Calculations on an Y–Al defect pair (Y$_\text{Zr}$–Al$_\text{Zr}$) in ordered Hf$_{0.5}$Zr$_{0.5}$O$_2$ (Pc, monoclinic) (ordered alloy) with PBE0 (remark: the host may rearrange around Al_Zr–Y_Zr(+1); the host may rearrange around Al_Zr(+1)) yield a binding energy (positive if they attract) (Al_Zr(+1) + Y_Zr(0) → Al_Zr–Y_Zr(+1)) of 1.27 eV.

Calculations on N on the Se site in BaIn$_2$Se$_4$ (Fddd, orthorhombic) (32h site at (0.0, 0.09, 0.25)) with HSE06 yield a transition level above valence band (0/-1) of 0.97 eV and a transition level below conduction band (0/-1) of 1.70 eV.

Calculations on BaTe2O6 (Cmcm) with r2SCAN with HSE06 band edges yield a p type limit above valence band of 1.02 eV and a n type limit below conduction band of 0.71 eV.

Calculations on the (310) face of Sr$_2$Cu(AsO$_4$)$_2$ (C2/m, monoclinic) (terminated by 3 O over O) with r2SCAN yield a surface energy of 0.55 J/m².

Calculations on H in an interstitial position in coesite (silica) (in the growth regime where the defect forms most readily) with r2SCAN with HSE06 band edges yield a formation energy with Fermi level at valence band top (charge +1) of -2.07 eV, a formation energy with Fermi level at valence band top (charge 0) of 3.65 eV and a formation energy with Fermi level at valence band top (charge -1) of 7.85 eV.

With r2SCAN, we obtain for the (100) face of Pd$_5$AuGe (P4/mmm, tetragonal) (terminated by Pd$_3$Ge over Pd$_2$Au and, on the other side, terminated by Pd$_2$Au over Pd$_3$Ge) a mean surface energy of 1.43 J/m² and a mean tensile surface stress averaged over directions of 1.8 N/m.

Calculations on the (110) face of tetragonal barium titanate (terminated by a half layer of O over BaTiO) with r2SCAN yield a surface energy of 1.16 J/m².

Calculations on the (110) surface of TmPO4 (I41/amd) (ending in 2 O over TmP) with r2SCAN (remark: 4f levels left out) yield a filled surface states above valence top of 0.48 eV, an empty surface states below conduction bottom of 0.89 eV and a tensile surface stress averaged over directions of 2.2 N/m.

With r2SCAN, we obtain for a neutral Be-site vacancy in ordered BeGe$_{0.5}$Si$_{0.5}$P$_2$ (I$\bar{4}$, tetragonal) (2a site (0, 0, 0), Be-rich conditions) a unrelaxed formation energy of 3.86 eV and a change of net moment of 0.0 μB.

With r2SCAN+U+rVV10 on a learned potential's paths, we obtain for Na vacancy hopping in Cs$_2$NaCoCl$_6$ (Immm, orthorhombic) (ion charge: 1, path: the easiest that leads in all three directions) a migration barrier in all three directions of 1.27 eV.

Calculations on Ca on the Cs site in Cs(NH$_3$)NH$_2$ (Pnma, orthorhombic) with r2SCAN with HSE06 band edges yield a transition level above valence band (+1/0) of 3.66 eV and a transition level below conduction band (+1/0) of 0.27 eV.

Calculations on the (010) face of YPdGe (Imm2, orthorhombic) (terminated by a half layer of Y over PdGe) with r2SCAN yield a work function of 2.52 eV.

With r2SCAN, we obtain for a dilute solid solution of copper in NbPd$_2$ (Immm, orthorhombic) (remark: it replaces Pd; with a chemical potential of -0.63 eV for the replaced atom) a heat of solution from its element of 0.01 eV.

With r2SCAN, we obtain for the (001) face of La$_2$(SO$_4$)$_3$ (lanthanum sulfate) (C2/c, monoclinic) (terminated by a half layer of O over O, from the bulk band edges) an electron affinity of 2.53 eV.

With r2SCAN, we obtain for the (101) surface of DyFe4Al8 (I4/mmm) (ending in Al over Fe2Al2) a work function of 4.28 eV.

Calculations on a randomly mixed alloy of Sn$_{0.244}$Ca$_{0.756}$Te (Fm$\bar{3}$m, cubic) with r2SCAN+rVV10 yield a mixing energy of 22.0 meV/atom, an interaction parameter of 0.238 eV per shared site, a density of 4.83 g/cm³ and a volume above Vegard's law of 0.8 %.